crystal & symmetry & method & ΔH_f [eV/atom] \\
\hline
NiHgO₄ & Amm2, #38 & LDA & -0.47 \\